orthorhombic intermetallic Au2Cu3AgIn2 (space group No. 21) was studied in SevenNet-l3i5 (machine-learned potential) (remark: without LO-TO splitting), where its top zone-centre optical mode equals 163 cm⁻¹.

orthorhombic AuNCO (space group No. 63) was studied in r2SCAN+D3(BJ) (remark: without LO-TO splitting), where its top zone-centre optical mode equals 2237 cm⁻¹.

tetragonal Zr2Ti2PbAs (zirconium titanium lead arsenide) (space group No. 107) was studied in DFT-PBEsol (remark: without LO-TO splitting), where its top zone-centre optical mode equals 313 cm⁻¹.

tetragonal intermetallic Y4HfRu (space group No. 123) was studied in DFT-HSE06 (remark: without LO-TO splitting), where its top zone-centre optical mode equals 195 cm⁻¹.